r2SCAN predicts that rhombohedral Li2CaPbCl6 in R3, rhombohedral (+3% uniaxial strain parallel to [0001]) (remark: doubtful) has a hole mass (harmonic mean over directions) of 2.620 m_e.